DFT results

| Formula | Symmetry | System | Theory | Remark | Result |
|---|---|---|---|---|---|
| Ga on Ru's site in amorphous Ru72B28 | - | mean over sites | r²SCAN | a learned potential made the glass | net Bader charge of Ga 0.58 e; Bader volume of Ga 10.6 Å^3; magnetic moment per Ga atom 0 Bohr magnetons; d$_{NN}$ of Ga 2.31 Å |
| TaTiN$_{2}$ | I4$_{1}$/amd | Ga incorporated on the Ti sublattice, an ordered alloy | r²SCAN | - | Ga Bader charge 1.72 e; μ(Ga) 0 Bohr magnetons; V$_{rel}$ 1.6 Å^3; nearest Ga–N separation 2.07 Å |
| an extra Ga atom in amorphous ZrO2 | - | charge +3, mean over cells | r²SCAN | a learned potential made the glass | atoms-in-molecules charge of Ga in the pre-migration state 1.97 e; net spin moment at the start of migration 0.0 Bohr magnetons; nearest-neighbor distance of Ga in the initial state of migration 1.85 Å; glass strain energy at the initial minimum of the migration path 4.89 eV |
| Ta4N3 | I4/mmm | Ga on Ta's site, vacancy-ordered rock-salt structure, the lowest of the inequivalent sites | r²SCAN | - | Ga Bader charge 0.03 e; μ(Ga) 0 Bohr magnetons; V$_{rel}$ 3.2 Å^3; nearest Ga–Ta separation 2.51 Å; nearest Ga–N separation 2.54 Å |
| CuAu-type GaInAs$_{2}$ | - | Ir incorporated on the Ga sublattice, In and Ga in alternate (001) planes (the real alloy is mostly random), charge +2, atom: Ga with 4 As at 2.46 to 2.56 Å, 4.2 Å from the defect | r²SCAN | - | ground-state partial charge on gallium from Bader analysis 0.66 e; change in Ga Bader charge relative to the perfect crystal -0.02 e |
| zinc-blende GaAs | F-43m | C on As's site next to Ga on As's site, charge +1 | r²SCAN | the ground state's spin is unsure | q$_{Bader}$(Ga) for one atom 1.1 Å from the defect center 0.64 e; q$_{Bader}$(Ga) for one atom 2.0 Å from the defect center 0.03 e; 2-atom average of the Ga net atomic charge (Bader) at 2.9 Å from the defect center 0.82 e; 2-atom average of the As net atomic charge (Bader) at 3.3 Å from the defect center -0.64 e; 2-atom average of the Ga net atomic charge (Bader) at 3.3 Å from the defect center 0.50 e; q$_{Bader}$(Ga) for one atom 3.8 Å from the defect center 0.82 e |
| TiN | Fm$\bar{3}$m | interstitial Ga | r²SCAN | - | Ga Bader charge 1.32 e; μ(Ga) 0 Bohr magnetons; V$_{rel}$ 20.9 Å^3; nearest Ga–N separation 1.87 Å; nearest Ga–Ti separation 2.28 Å |